Computed values

formula  symmetry  system  functional  calculated band-gap energy [eV]
ZrMn6AlIn5  P-6m2  -  PBEsol  0.00
BeHg3S4  No. 215  -  MVS  1.48
TiVGe (001)  No. 139  20.8 Å film  optB88-vdW  0.00
CsHSe (11-20)  No. 160  16.8 Å film  sX-LDA  3.18
ordered GeSe0.5Te0.5  No. 11  freestanding sheet, 1 layer  rev-vdW-DF2  0.60
Y3Au2Ga  No. 123  -  HISS  0.00
MgSi2O5 (001)  No. 63  9.6 Å film  HSE06  5.19
FeCoNi3 (001)  No. 63  6.9 Å film  PBEsol  0.00
Zn3CdSTe3  R3m  -  HSE06  1.74
Y3ScIr4 (110)  No. 123  4.6 Å film  r²SCAN  0.00
Y2MnSe4  No. 227  -  PBEsol+DMFT  1.55
Ta6CN5  No. 38  -  r²SCAN  0.00